Q: What does r²SCAN give for CuFeO(PO4) (Pnma)?
A: The crystal density is 4.41 g/cm³, the energy above the convex hull of competing phases is -15 meV/atom and the cohesive energy is 5.06 eV/atom.

Task: estimate the r²SCAN result for orthorhombic Sc3ZnB4 (Pmmm, No. 47).
Answer: crystal density 4.17 g/cm³, energy above the convex hull of competing phases 71 meV/atom, cohesive energy 5.50 eV/atom and D(EF) 0.39 per eV per atom

Task: estimate the r²SCAN result for LiAgF4 (I4/mcm).
Answer: crystal density 4.51 g/cm³, energy above the convex hull of competing phases 32 meV/atom and cohesive energy 3.18 eV/atom

Q: What does r²SCAN give for CsHg2Sb3 (Cmcm)?
A: The crystal density is 7.11 g/cm³, the energy above the convex hull of competing phases is 86 meV/atom, the cohesive energy is 1.70 eV/atom and the D(EF) is 0.29 per eV per atom.

Q: What does r2SCAN+rVV10 give for orthorhombic Rb2PdSe2 (Immm, No. 71)?
A: The crystal density is 5.01 g/cm³, the energy above the convex hull of competing phases is -53 meV/atom and the cohesive energy is 3.35 eV/atom.

Task: estimate the r2SCAN+rVV10 result for PdTa2S5 (C2/m).
Answer: crystal density 6.95 g/cm³, cohesive energy 5.60 eV/atom and D(EF) 0.30 per eV per atom

Task: estimate the r²SCAN result for cubic ScMgRhPb (F-43m, No. 216).
Answer: crystal density 8.50 g/cm³, energy above the convex hull of competing phases 196 meV/atom and cohesive energy 3.91 eV/atom

Task: estimate the r²SCAN result for hexagonal ScPd2Sn (P6_3/mmc, No. 194) (spin-paired calculation).
Answer: crystal density 8.43 g/cm³, cohesive energy 4.70 eV/atom and D(EF) 0.484 per eV per atom

Q: What does r²SCAN give for orthorhombic Ta2VWN6 (Pmm2, No. 25)?
A: The crystal density is 11.65 g/cm³, the energy above the convex hull of competing phases is 193 meV/atom, the cohesive energy is 6.63 eV/atom and the D(EF) is 0.15 per eV per atom.

Task: estimate the r2SCAN+U result for groutite (MnO(OH)).
Answer: crystal density 4.12 g/cm³ and energy above the convex hull of competing phases -20 meV/atom
Experiment gives it a density of 4140 kg/m³ (groutite, α).

Task: estimate the PBE result for monoclinic Ag5Ba2LaS6 (C2/m, No. 12).
Answer: crystal density 5.59 g/cm³, energy above the convex hull of competing phases -12 meV/atom and cohesive energy 3.87 eV/atom

Task: estimate the r2SCAN+rVV10 result for CsNiCl3 (P63/mmc).
Answer: crystal density 3.85 g/cm³, energy above the convex hull of competing phases -57 meV/atom and cohesive energy 3.61 eV/atom

Task: estimate the r2SCAN+U+rVV10 result for monoclinic V2F7 (P2_1/c, No. 14).
Answer: crystal density 3.33 g/cm³

Q: What does r2SCAN+U give for monoclinic Na2Ni3O6 (C2/m, No. 12)?
A: The crystal density is 4.63 g/cm³ and the energy above the convex hull of competing phases is -7 meV/atom.

Task: estimate the PBE result for C15 SrPt2.
Answer: crystal density 12.97 g/cm³, energy above the convex hull of competing phases -176 meV/atom, cohesive energy 5.08 eV/atom and D(EF) 0.75 per eV per atom
Experiment gives it a density of 13.65 g/cm³ (Cu2Mg type (C15)).

Task: estimate the PBE result for CrSn2 (C2/c) (no spin).
Answer: crystal density 8.18 g/cm³, cohesive energy 3.33 eV/atom and D(EF) 0.97 per eV per atom